Computed values

At the DFT-r2SCAN level, Y6Rh5Ga in Immm, #71 shows a wavelength of the reflectance dip of 520 nm and a reflectance at the dip minimum of 35 %.
At the DFT-r2SCAN level, RhPdAs in F-43m, #216 shows a wavelength of the reflectance dip of 420 nm and a reflectance at the dip minimum of 37 %.
At the DFT-r2SCAN level, ScRh3 in P63/mmc, #194 shows a wavelength of the reflectance dip of 400 nm and a reflectance at the dip minimum of 55 %.
At the r2SCAN+rVV10 level, Sr2IrAl in R3m, #160 shows a wavelength of the reflectance dip of 740 nm and a reflectance at the dip minimum of 32 %.